[r²SCAN+U+rVV10] manganese(II) bromide (MnBr₂) in P3̄m1, #164: mean atomic volume = 26.3 Å³ per atom
[r2SCAN] YScIn in Pnma, #62, spin-unpolarized: mean atomic volume = 26.5 Å³ per atom
[r2SCAN] TmAg4Al in P63mc: mean atomic volume = 18.5 Å³ per atom
[r²SCAN+rVV10] Hf₂TaAs₂Te₂ in R3̄m, #166: mean atomic volume = 23.8 Å³ per atom